Calculated properties

At the r2SCAN+rVV10 level, the ligand transfer F* + GaCl3 → Cl* + GaFCl2, which hands Cl to a top In atom (originally bonded to 6 F) on (011̄2) InF₃ (1.17 nm² slab cell) shows a zero-point energy correction to the activation barrier, relative to the adsorbed state of 0.00 eV, a ZPVE correction to the saddle-point energy relative to isolated reactants of 0.04 eV, a zero-point energy contribution to the adsorption energy prior to reaction of 0.04 eV and a zero-point vibrational energy correction to the overall reaction energy, separated reactants to separated products of 0.00 eV.
At the optB88-vdW//rev-vdW-DF2 level, the reaction Ni(dmap)2(g) → Ni(s) + 3 C(s) + CO2(g) + N2(g) + 6 CH4(g) (dmap: 1-dimethylamino-2-propoxide) (remark: this method missed its lab check, putting depositions too far uphill) shows a ZPE-uncorrected reaction energy (electronic energies only) of -3.25 eV, a reaction free energy at 200 °C with each gas at 1 bar of -8.90 eV, a reaction free energy at 300 °C with each gas at 1 bar of -9.94 eV and a reaction free energy at 400 °C with each gas at 1 bar of -10.97 eV.
According to PBEsol on r2SCAN+rVV10 geometries, a shorted capacitor of polar (Pca21) HfO2 (001) between N-ended TiN(111) electrodes (8 cation planes thick, rock-salt TiN strained to fit the film, abrupt single-domain model, polarization counted from cubic fluorite) (remark: not checked against measurements; an electrode reconstructed) has an E_⊥ in the film (normal to the film plane, negative if opposing P) of 10.2 MV/cm.
At the PBEsol on HSE06 geometries level, Ag on C's site in C (Fd-3m) (charge 0, spin 3/2, about Td symmetry, nucleus: C with 3 C at 1.49 Å and 1 Ag at 1.90 Å, 1.9 Å from the atom with the most spin, mean of 4 alike) shows a ¹³C Fermi contact term a of 10.3 MHz, an axial component b of the carbon-13 hyperfine tensor (A∥ = a + 2b) of 15.0 MHz and an atomic spin population (Voronoi partitioning) of 0.373 electrons.
According to r2SCAN-D4/SMD//B3LYP-D4, H₃PO₄-mediated Si–N bond cleavage in the SiF₃-NHSi(OH)₃ cluster model of SiN_x in water (with 3 extra explicit water molecules and 1 M etchant, via an associative route other than the lowest route identified) (remark: this method missed its lab check; rough, as a constrained structure stands in for a saddle; the vibrations don't confirm a saddle; ωB97M-V's Si-N barriers are far below those from measured etch rates) has an activation free energy at 25 °C (largest rise from the reactants or any earlier minimum) of 38.3 kJ mol⁻¹.
According to PBEsol ΔSCF on r2SCAN geometries, a rhodium atom occupying an indium lattice site in zinc-blende indium(III) phosphide (charge +2, atom: In with 4 P at 2.55 to 2.65 Å, 4.1 Å from the defect) (remark: such values missed their lab check, which had only other elements; one k-point can split like atoms by about 0.3 eV) has an In 3d core-level shift (CLS) referenced to the ideal bulk crystal of 0.34 eV.
According to HISS, a silicon atom occupying a hafnium lattice site in ordered Hf₀.₅Zr₀.₅O₂ (#7) (spin state with total moment 1 μB for defect charge +1 and 0 μB for defect charge 0) (remark: it has rearranged away from the named sites; such values missed their lab check) has an E_em^vert (e⁻ capture, initial q = +1) of 3.25 eV.
At the LAK on r2SCAN geometries level, a Zn atom (bonded to 4 O; 3.65 Å from the defect) (the higher in coupling of 2 such) at an O vacancy (charge +2; the missing O was bonded to 1 In and 3 Zn; nearest metals Zn at 1.9 Å, Zn at 2.3 Å, Zn at 2.4 Å, In at 2.5 Å and In at 3.3 Å) in amorphous indium zinc oxide with an atomic In:Zn ratio of 2:1 (remark: such values missed their lab check; a learned potential made the glass) shows a ⁶⁷Zn C_Q of 15.4 MHz.
At the r2SCAN meta-GGA level, an O atom (of a hydroxyl; neighbours In at 2.18 Å (which has 4 O), In at 2.32 Å (6 O), In at 2.32 Å (6 O); H at 0.979 Å; 0.98 Å from the defect) at interstitial H (charge -1; as a hydroxyl; nearest metals In at 2.4 Å, In at 2.7 Å, In at 2.8 Å, In at 2.8 Å and Zn at 3.2 Å) in amorphous indium zinc oxide with an atomic In:Zn ratio of 5:1 (remark: not checked against measurements; a learned potential made the glass; it may ionize in a larger cell; metals trap two of the electrons, and in HSE06 such forms are almost never as stable as charge +1; includes a lasting rearrangement of the glass; without the cell's charged background, about 0.2 eV higher per unit of positive charge; with the core hole its sign may differ) shows a ΔE_B(O 1s, initial state) with respect to the pristine-film O average of 1.59 eV and an O 1s BE shift (initial state only, same atom, defective minus pristine) of 1.07 eV.
According to ωB97M-V/SMD//B3LYP-D4 with no outer waters, the aqueous conversion of [Hg(C5H7O2)(H2O)3]⁺ (roughly seesaw, singlet, ligand bound by 1 C) to [Hg(C5H7O2)(H2O)2]⁺ (T-shaped, singlet, ligand bound by 1 C) (balanced by liquid water; ligand, in any protonation state: acetylacetonate) (remark: not checked against measurements) has a ΔG⦵ at 25 °C of 2.0 kJ mol⁻¹.
At the r2SCAN meta-GGA level, In on Ga's site next to a vacancy of Ga in wurtzite GaN (P63mc) (charge -3) shows a Bader atomic charge at a single N site (distance to defect centre: 1.4 Å) of -1.54 e, a Bader atomic charge at a single N site (distance to defect centre: 2.3 Å) of -1.60 e, a q_Bader(N) averaged over 2 atoms 2.6 Å from the defect center of -1.58 e, a q_Bader(Ga) averaged over 4 atoms 2.8 Å from the defect center of 1.60 e, a q_Bader(N) averaged over 2 atoms 3.3 Å from the defect center of -1.62 e and a q_Bader(Ga) averaged over 2 atoms 3.5 Å from the defect center of 1.61 e.
According to PBE0-D3(BJ)//ωB97X-D3(BJ), the gas-phase protolysis WH3F3 + H2 → WH4F2 + HF (remark: the same calculation in ωB97M-V missed its lab check on transition metals' reaction enthalpies) has an enthalpy change of the reaction at 298 K of 100.6 kJ mol⁻¹.
According to HSE06 hybrid DFT, a complex of a beryllium atom occupying a silicon lattice site and a boron atom occupying a carbon lattice site in 4H-carborundum (#186) (lowest-energy configuration for each charge state) (remark: the pair may not be bound; a charge isn't stable at this strain; not checked against measurements) has a strain-induced shift in formation energy under -2% in-plane biaxial strain on (001), q = -3, E_F = E_VBM of -6 meV.
According to a mean-field microkinetic model on r2SCAN+rVV10//rev-vdW-DF2 (worse than guessing on published processes), thermal ALD of CoSi on Co/Si-terminated CoSi(100) from Co(iPr-amd)2, then Si2Cl6, then H2 (doses: 10 Pa for 2 s then 100 Pa for 10 s then 100 Pa for 10 s, with 5 s purges, iPr-amd: N,N'-diisopropylacetamidinate) (remark: this model missed its lab check; growth from the precursor alone may be false; the precursor already loosens a ligand as it lands; the model has no sink for the precursor's carbon, so any that stays limits growth; the precursor may be bound too weakly, as this method favours another spin; the slab's lower magnetic state isn't used; self-limited growth, with solid Si3N4 favoured) has a net Co loading per cycle at T = 200 °C of 0.43 atoms/nm² and a net Si loading per cycle at T = 200 °C of 0.42 atoms/nm².
According to binary-encounter-Bethe (BEB) theory on G0W0 levels//ωB97X-D3(BJ), gaseous SnH2(NHMe2) (name: (dimethylamine)dihydridotin) (remark: this method missed its lab check) has a maximum total electron-impact ionization cross section of 14.6 Å².
At the TASK on r2SCAN geometries level, SiGe (F-43m) with S on 6.25% of the Si sites (1.5×10²¹ cm⁻³) (ordered alloy, periodic array of neutral dopants, at the undoped r2SCAN lattice, site symmetry -43m, no spin-orbit coupling) (remark: not checked against measurements; another form is close in energy, and other methods may prefer it; its carriers are neither clearly free nor bound) shows a calculated E_LUMO − E_HOMO of the doped cell over the sampled k-points of 0.059 eV.